Simulation summary

| Formula | Case | Functional | Remark | Result |
|---|---|---|---|---|
| gaseous InF3(NHMe2) | name: (dimethylamine)trifluoroindium | G0W0@ωB97X-D3(BJ)//ωB97X-D3(BJ) | not checked against measurements | ionization energy of occupied level 8, counted from the highest, degenerate levels grouped 15.6 eV; ionization energy of occupied level 9, counted from the highest, degenerate levels grouped 16.9 eV; ionization energy of occupied level 10, counted from the highest, degenerate levels grouped 17.7 eV; ionization energy of occupied level 11, counted from the highest, degenerate levels grouped 18.7 eV; ionization energy of occupied level 12, counted from the highest, degenerate levels grouped 22.8 eV; ionization energy of occupied level 13, counted from the highest, degenerate levels grouped 24.6 eV |
| gaseous Al(tBu)Cl2 | name: (tert-butyl)dichloroaluminium | G0W0@ωB97X-D3(BJ)//ωB97X-D3(BJ) | not checked against measurements | ionization energy of occupied level 8, counted from the highest, degenerate levels grouped 14.1 eV; ionization energy of occupied level 9, counted from the highest, degenerate levels grouped 14.7 eV; ionization energy of occupied level 10, counted from the highest, degenerate levels grouped 15.4 eV; ionization energy of occupied level 11, counted from the highest, degenerate levels grouped 16.2 eV; ionization energy of occupied level 12, counted from the highest, degenerate levels grouped 18.4 eV; ionization energy of occupied level 13, counted from the highest, degenerate levels grouped 22.6 eV |
| gaseous SnH2(OMe)2 | name: dihydridodimethoxotin | G0W0@ωB97X-D3(BJ)//ωB97X-D3(BJ) | not checked against measurements | ionization energy of occupied level 8, counted from the highest, degenerate levels grouped 15.6 eV; ionization energy of occupied level 9, counted from the highest, degenerate levels grouped 15.6 eV; ionization energy of occupied level 10, counted from the highest, degenerate levels grouped 17.7 eV; ionization energy of occupied level 11, counted from the highest, degenerate levels grouped 22.0 eV; ionization energy of occupied level 12, counted from the highest, degenerate levels grouped 30.1 eV |